First-principles data

With r2SCAN meta-GGA, we obtain for tetragonal Ru5FeNb2B2 (No. 127) an average volume per atom of 13 Å³ per atom.
Calculations on orthorhombic TiPTe (No. 71) with r2SCAN meta-GGA yield an average volume per atom of 20 Å³ per atom.